{"formula": "MgZnS2", "sg": "#160", "xc": "r2SCAN", "magnetic moment per atom [Bohr magnetons per atom]": 0.00}